At the r²SCAN+rVV10 level, CsScC6Te2 (P21/m) shows a weighted surface energy γ̄ (Wulff shape) of 0.36 J m⁻², an area fraction of the dominant facet family in the Wulff shape of 80 %, a Wulff shape flatness of 8.05, an elongation of the Wulff shape of 1.03 and a sphericity of the Wulff shape of 0.49.